Simulation summary

| formula | symmetry | case | functional | result |
|---|---|---|---|---|
| WSi2 | Pnma | -1.6% biaxial strain in the (001) plane | rev-vdW-DF2 | density of states within about 0.4 eV of the Fermi energy 0.106 states/eV per atom |
| monoclinic ReSnTeS2Se | Cm | - | optB88-vdW | density of states within about 0.4 eV of the Fermi energy 0.406 states/eV per atom |
| monoclinic Hf2Zr2S5Te3 | Pm | uniaxially strained by -1.2% along [001] | rev-vdW-DF2 | density of states within about 0.4 eV of the Fermi energy 0.190 states/eV per atom; strain energy per atom 1.257 meV per atom; σ (uniaxial, tension positive) -1.237 GPa |
| orthorhombic Ti-Fe-Al compound Ti6Fe5Al | Immm | at p = 4 GPa | DFT-r2SCAN | density of states within about 0.4 eV of the Fermi energy 0.709 states/eV per atom |
| MnFeCo3Ni2Pd | C2/c | - | DFT-r2SCAN | density of states within about 0.4 eV of the Fermi energy 0.641 states/eV per atom; spin polarisation in the vicinity of the Fermi level -56.28 %; maximum local spin moment 3.682 μ_B; energy difference ΔE with respect to the P-1 ordered configuration -1.702 meV per atom |
| rhombohedral tin lead silicide (Sn7Pb2Si5) | R3m | at the lattice parameters of Sn7Ge2Si5 | DFT-r2SCAN | density of states within about 0.4 eV of the Fermi energy 0.142 states/eV per atom |
| Sc6Zn6SnGe2 | C2/m | - | DFT-PBEsol | density of states within about 0.4 eV of the Fermi energy 0.701 states/eV per atom |
| rhombohedral manganese nickel aluminum sulfide (Mn2Ni3AlS8) | R-3m | - | r2SCAN+rVV10 | density of states within about 0.4 eV of the Fermi energy 0.437 states/eV per atom; spin polarisation in the vicinity of the Fermi level -49.17 %; maximum local spin moment 3.969 μ_B |
| cubic Fe-Ir-In-Ga compound Fe4Ir8In3Ga | Pm-3m | at the lattice parameters of Fe4Co8In3Ga | DFT-r2SCAN | density of states within about 0.4 eV of the Fermi energy 0.529 states/eV per atom; spin polarisation in the vicinity of the Fermi level -63.41 %; maximum local spin moment 3.290 μ_B |
| orthorhombic osmium oxide (Os4O5) | Cmcm | - | HSE12s | density of states within about 0.4 eV of the Fermi energy 0.422 states/eV per atom |
| tetragonal Mg-Ti-Rh-Zn compound MgTiRh4Zn2 | P4/mmm | P4/mmm atomic arrangement with 100% mixed pairs | DFT-r2SCAN | density of states within about 0.4 eV of the Fermi energy 0.382 states/eV per atom |
| Pt4Ni5 | C2/m | spins ferromagnetic | DFT-PBEsol | density of states within about 0.4 eV of the Fermi energy 1.503 states/eV per atom; spin polarisation in the vicinity of the Fermi level -38.34 %; maximum local spin moment 0.740 μ_B |